Computed values

amorphous Si3N4 surface with 4.3 NH2 nm⁻² and 4.3 NH nm⁻², reaction [C5H7O2]* + MoCp2H2 → H* + [C5H7O2]MoH(C5H5)2 (MoCp2H2 = bis(cyclopentadienyl)dihydridomolybdenum) at a full inhibitor layer of acetylacetone (enol) (bound by Hacac + NH2* → C5H7O2* + NH3; 3.4 per nm²), less one molecule per cell,, supercell area of 1.16 nm²
functional: r2SCAN+rVV10
remark: a spectator ligand has slipped on or left its metal; an unconfirmed saddle; one patch of a glass that a learned potential made; the slab has a lower form
reacting Mo-O distance at the transition state: 2.36 Å
reacting H-Si distance at the transition state: 2.15 Å
reacting Mo-H distance at the transition state: 1.77 Å
reacting O-Si distance at the transition state: 1.83 Å

amorphous SiO2 surface bearing 4.1 OH groups per nm², reaction [C2H5O]* + MoOCl4 → Cl* + [C2H5O]MoOCl3 at a full inhibitor layer of ethanol (bound by EtOH + OH* → C2H5O* + H2O; 3.4 per nm²), less one molecule per cell,, supercell area of 1.45 nm²
functional: r2SCAN+rVV10
remark: one patch of a glass that a learned potential made; the slab has a lower form
reacting Mo-O distance at the transition state: 2.11 Å
reacting Cl-Si distance at the transition state: 2.59 Å
reacting Mo-Cl distance at the transition state: 2.50 Å
reacting O-Si distance at the transition state: 1.79 Å

amorphous Al2O3 surface bearing 7.2 OH groups per nm², reaction Mo(CO)6 → Mo(CO)5* + CO at a full inhibitor layer of benzotriazole (bound by benzotriazole + OH* → C6H4N3* + H2O; 3.6 per nm²), less one molecule per cell,, supercell area of 1.11 nm²
functional: r2SCAN+rVV10
remark: one patch of a glass that a learned potential made; the slab has a lower form
reacting Mo-O distance at the transition state: 2.86 Å
reacting Mo-C distance at the transition state: 3.38 Å

clean W(110) surface, reaction [C2H3O2]* + Mo(CO)6 → [C2H3O2]Mo(CO)5* + CO at a full inhibitor layer of acetic acid (bound by AcOH → C2H3O2* + ½ H2; 7.4 per nm²), less one molecule per cell,, supercell area of 1.48 nm²
functional: r2SCAN+rVV10
reacting Mo-O distance at the transition state: 2.71 Å
reacting Mo-C distance at the transition state: 2.80 Å

hydroxylated monoclinic ZrO2 (-111) surface with a bridging OH density of 4.5 nm⁻², reaction [C2H3O2]* + MoCl5 → Cl* + [C2H3O2]MoCl4* at a full inhibitor layer of acetic acid (bound by AcOH + OH* → C2H3O2* + H2O; 4.5 per nm²), supercell area of 1.33 nm²
functional: r2SCAN+rVV10
remark: an unconfirmed saddle; other bonds change too
reacting Mo-O distance at the transition state: 1.98 Å
reacting Cl-Zr distance at the transition state: 2.65 Å
reacting Mo-Cl distance at the transition state: 3.09 Å
reacting O-Zr distance at the transition state: 3.59 Å